Simulation summary

TiSi2 in Fddd, free-standing 0.62 nm thick (010) film, with a the shortest axis and c the longest, 9 atomic layers, both faces Si-terminated and cut 0.72 Å above the next Ti layer by PBEsol on rescaled r²SCAN geometries (remark: not checked against measurements) => energy per atom relative to the bulk crystal at 0 K 0.596 eV/atom, excess energy normalized by the nominal surface area at 0 K 2.13 J m⁻²